an isolated pair of neutral As and W atoms, lowest electronic state found by scalar-relativistic r²SCAN => energy of the next electron configuration found above the lowest (1.3 Å apart) 0.12 eV, energy of the next electron configuration found above the lowest (1.4 Å apart) 0.74 eV, energy of the next electron configuration found above the lowest (1.5 Å apart) 0.98 eV, energy of the next electron configuration found above the lowest (1.6 Å apart) 0.81 eV, energy of the next electron configuration found above the lowest (1.8 Å apart) 0.75 eV, energy of the next electron configuration found above the lowest (2 Å apart) 0.87 eV